r2SCAN gives LiAc2TaS6 (R-3) an ab-plane effective electron mass of 0.88 m_e and an electron effective mass along c of 0.84 m_e.
r2SCAN+rVV10 gives Cs3Pb2CdBr9 (P-3m1, No. 164) a theoretical direct band gap with SOC of 2.35 eV.
r2SCAN+rVV10 predicts that Rb2LiCaI5 (Cmc21, No. 36) has a distance to the convex hull of 4 meV per atom, a cohesive energy of the solid of 3.11 eV/atom, a density ρ of 3.94 g/cc and a formation energy E_f calculated with spin–orbit coupling (SOC) of -1.680 eV/atom.
HSE06 predicts that LaAgSnSe3 (P21/m) has a theoretical minimum direct energy gap of 1.82 eV, a theoretical band gap with SOC of 1.62 eV and a theoretical direct band gap with SOC of 1.79 eV.
r2SCAN gives Cm2SnS5 (Pbam, No. 55) a theoretical minimum direct energy gap of 0.41 eV.
r2SCAN+rVV10 gives Y3AlTe6 (Cmc21, No. 36) a bulk elastic modulus of 46 GPa.
r2SCAN+rVV10 gives brannerite-type MgV2O6 (C2/m) a principal EFG component V_zz at the Mg site of -0.72 ×10²¹ V/m², an EFG asymmetry (Mg) of 0.98, an absolute value of eQV_zz/h at the magnesium nucleus of 3.46 MHz, a highest-frequency Mg NQR line of 0.918 MHz, a principal EFG component V_zz at the V site of 4.41 ×10²¹ V/m² and an EFG asymmetry (V) of 0.32.
r2SCAN predicts that NdPdCd2 (Cmcm) has a ⟨ε_2^inter⟩ (800–2500 nm) of 33.
r2SCAN gives Li2PbNpS4 (P2/m, No. 10) a DOS effective mass m_d* of the conduction band of 17 m_e, an effective density of states at the conduction band edge at 300 K of 1.7e+21 cm^-3, an energy offset of the next same-spin conduction band of 0.00 eV, a m_h* of 0.91 m_e, a hole density-of-states effective mass of 1.8 m_e and a valence band effective density of states N_v at 300 K of 6.2e+19 cm^-3.
r2SCAN predicts that Sr3Al2SbO9 (P-3m1) has a largest on-site spin moment (sphere-integrated) of 0.22 μ_B.
r2SCAN+U predicts that Bi2MnSnO6 (R3, No. 146) has a principal EFG component V_zz at the Mn site of 3.15 ×10²¹ V/m², an EFG asymmetry (Mn) of 0.01, an absolute value of eQV_zz/h at the manganese nucleus of 25.1 MHz, a highest-frequency Mn NQR line of 7.54 MHz, a principal EFG component V_zz at the Sn site of 3.89 ×10²¹ V/m² and an EFG asymmetry (Sn) of 0.01.
r2SCAN predicts that δ-ZrH2 (Fm-3m) has an E_form of -0.62 eV/atom. When ZrH2 (I4/mmm) is measured, the formation enthalpy is -169 kJ/mol (single crystal, 298 K).
r2SCAN gives Sr3Pt7In2 (R-3m, No. 166) a lightness in the CIE L*a*b* color space of 82, a CIE a* of -2, a yellowness (b*) of 4 and a C*_ab of 4.
r2SCAN predicts that Fe2NiCu (Pmmm) has a reflectivity at 450 nm of 55 %, a reflectivity at 550 nm of 60 %, a reflectivity at 633 nm of 61 % and a reflectivity at 650 nm of 60 %.
r2SCAN predicts that Mn2RuAs (F-43m) has a Mn–As nearest-neighbor distance of 2.62 Å, a NN Mn–Mn separation of 2.62 Å and a Mn–Ru nearest-neighbor distance of 2.62 Å.
r2SCAN gives HfCo2Ni (P4/mmm, No. 123) a NN Co–Co separation of 2.58 Å and a Hf–Ni nearest-neighbor distance of 2.58 Å.
HSE06 gives Na2CoHfF8 (Cmmm) a maximum absolute local magnetic moment on Co (atomic-sphere integration) of 2.57 μ_B.
r2SCAN + spin-orbit coupling gives Rb2NaRhH6 (P-3m1, No. 164) a SOC-induced valence-band spin splitting of 0.00 meV, a valence-band spin-splitting strength α_v of 0.00 eV Å, a SOC-induced conduction-band spin splitting of 0.00 meV and a conduction-band spin-splitting coefficient α of 0.00 eV Å.
r2SCAN shifted to the HSE06 gap + spin-orbit coupling predicts that CsTl2Sc3F12 (R-3m, No. 166) has an ordinary refractive index at 589 nm of 1.57 and a refractive index n in the crystallographic c direction at λ = 589 nm of 1.61.
r2SCAN+rVV10 gives InGeTe3 (P-31m, No. 162) a Te 5s electron count per atom (filled states) of 1.8, an occupied Te 5s band center relative to the valence band maximum of -10.61 eV, a Te 5p electron count per atom (filled states) of 4.2 and an occupied Te 5p band center relative to the valence band maximum of -2.15 eV.
r2SCAN gives Sc3PtAuIn3 (P-6, No. 174) a real permittivity ε′ at 633 nm of -4.2 and an imaginary part of the dielectric function at 633 nm of 19.
r2SCAN+rVV10 gives PuMgSbI (R-3m, No. 166) an E_form of -0.94 eV/atom.
r2SCAN+rVV10 gives C10H12N4O5S (P1, No. 1) a distance to the convex hull of 192 meV per atom, a cohesive energy of the solid of 4.81 eV/atom and a density ρ of 1.71 g/cc.
r2SCAN predicts that Ca2LaRuC4 (C2/m, No. 12) has a ħω_p of 2.48 eV, an RMS Fermi velocity of 3.39 ×10⁵ m/s, a product of resistivity and mean free path of 28.3 ×10⁻¹⁶ Ω m², a minimum plasma energy ħω_p of 1.89 eV, a largest principal value of ω_p of 2.77 eV and a best-axis ρλ of 21.5 ×10⁻¹⁶ Ω m².